First-principles data

crystal & space group & case & functional & remark & result \\
\hline
Co4Al3Si & #229 & - & hybrid DFT (HSE06) & - & DOS within ~0.4 eV of EF 0.269 states/eV per atom; degree of spin polarisation around EF 14.78 %; maximum local spin moment 0.833 Bohr magnetons \\
CaLaPb6 & #225 & - & hybrid DFT (HSE06) & - & DOS within ~0.4 eV of EF 0.442 states/eV per atom \\
La2MnCo3Ge4 & #21 & - & HSEsol & - & DOS within ~0.4 eV of EF 0.239 states/eV per atom; degree of spin polarisation around EF -3.66 %; maximum local spin moment 4.102 Bohr magnetons \\
NbReMo2Se8 & #25 & (010) plane strained biaxially by +3%, remaining dimensions unchanged & rev-vdW-DF2 & - & DOS within ~0.4 eV of EF 0.444 states/eV per atom \\
Sc6Sn2SiTe3 & C2/m & at 1.5 GPa & HSEsol+SOC & - & DOS within ~0.4 eV of EF 0.177 states/eV per atom \\
Cu2In & #15 & - & DFT (r2SCAN) & - & DOS within ~0.4 eV of EF 0.271 states/eV per atom; max. Γ phonon freq. (computed cell) 210.2 cm^-1 \\
Au2Ni3AgIn2 & C222 & - & DFT (PBEsol) & - & DOS within ~0.4 eV of EF 0.666 states/eV per atom; G_Hill 29.20 GPa; E_Hill 82.38 GPa; max. Γ phonon freq. (computed cell) 206.2 cm^-1; mixing energy relative to AuAg2In and AuNi2In in the I-4m2 structure 45.99 meV per atom; polycrystalline Poisson's ratio ν (Hill average) 0.410 \\
InGaSbAs & #129 & - & OFR2 & doubtful & DOS within ~0.4 eV of EF 0.375 states/eV per atom \\
Nb3MoS8 & #160 & under biaxial strain of +1.5% in the (0001) plane & GFN1-xTB (tight binding) & - & DOS within ~0.4 eV of EF 0.808 states/eV per atom; E_strained − E_unstrained 3.733 meV per atom; mean biaxial stress (tension positive) 2.325 GPa \\
Y3Ag2AuCu3In3 & #44 & - & r2SCAN+D3(BJ)-ATM+SOC & - & DOS within ~0.4 eV of EF 0.345 states/eV per atom; mixing energy relative to YAgCuIn and YAuCuIn in the F-43m structure -0.347 meV per atom \\
NbCo2Si2 & #139 & - & hybrid DFT (HSE06) & - & DOS within ~0.4 eV of EF 0.323 states/eV per atom; max. Γ phonon freq. (computed cell) 559.5 cm^-1 \\
NbMo2W & P4/mmm & - & DFT (r2SCAN) & - & DOS within ~0.4 eV of EF 0.467 states/eV per atom; max. Γ phonon freq. (computed cell) 276.6 cm^-1; mixing energy relative to NbW3 and NbMo3 in the P4/mmm structure -24.15 meV per atom \\
VCuAl & P4/nmm & - & hybrid DFT (HSE06) & - & DOS within ~0.4 eV of EF 0.355 states/eV per atom \\
Pt4InGa3Ge4 & P-43m & - & r2SCAN+SOC & - & DOS within ~0.4 eV of EF 0.287 states/eV per atom \\
ZrTa3Si4Te4 & #107 & - & HSE06+D3(BJ) & - & DOS within ~0.4 eV of EF 0.309 states/eV per atom \\
ScAlRh2 & Immm & - & BLYP & - & DOS within ~0.4 eV of EF 0.251 states/eV per atom \\